Computed values

At the r2SCAN ΔSCF on r2SCAN+rVV10 geometries level, a surface Ta atom (bonded to 5 N, and to Cl and Mo of the adsorbate; 0.4 Å below the adsorbate-free surface's top heavy atom) beside intact adsorbed MoOCl4 on clean c-TaN(100) with a distorted structure (coverage 0.65 per nm²) (remark: its lab check passed, but had no case like this; the thin slab distorts; the surface is metastable, as it has a lower form; partly dissociated, with a bond stretched by over 18%; the slab is probably too thin, so it may be 0.4 eV off; at best metastable, as a reacted form is lower) shows a Ta 4f7/2 CLS relative to the substrate component of 0.14 eV, an initial-state contribution to the Ta 4f7/2 core-level shift relative to the substrate peak of 0.00 eV and a relaxation contribution to the Ta 4f7/2 chemical shift with respect to the substrate peak of 0.14 eV.